Calculated properties

Crystal, Theory, Remark, "Bond dissociation enthalpy, ΔH_298 [kJ mol⁻¹]"
gas-phase reaction Zn(CH2tBu)Cl → ZnCl + CH2tBu, CCSD(T)//PBE0-D3(BJ), the same calculation in ωB97M-V missed its lab check, 323.2